{"compound": "hcp Ru Σ7 (21-30)[0001] symmetric tilt GB with H at the boundary", "system": "interstitial solute, 1.64×10¹⁴ atoms/cm²", "method": "r²SCAN", "shortest H-Ru contact [Å]": 1.89, "Bader charge on the hydrogen solute [e]": -0.22, "extra boundary-normal displacement of the grains compared with the clean boundary (positive = expansion) [Å]": 0.03}